DFT results

rev-vdW-DF2 predicts that NH3 adsorbed on Ru(0001) precovered with 1.3 hfac per nm² (1.59 nm² cell, hfac: hexafluoroacetylacetonate) has a shortest bond from adsorbate N to surface Ru of 2.17 Å and a longest N-H bond length within the adsorbate of 1.03 Å.